Calculated properties

| Compound | Space group | System | Functional | Remark | Isotropic component of the tin-119 hyperfine tensor [MHz] | Axial component b of the tin-119 hyperfine tensor (A∥ = A_iso + 2b) [MHz] |
|---|---|---|---|---|---|---|
| rutile SnO2 | P42/mnm | Sb on Sn's site next to Zn on Sn's site, charge 0, spin 1/2, about Cs symmetry, nucleus: Sn with 6 O at 2.06 to 2.08 Å, 4.8 Å from the atom with the most spin, mean of 2 alike | hybrid DFT (HSE06) | the isotropic part lacks core polarization | 12.2 | -0.79 |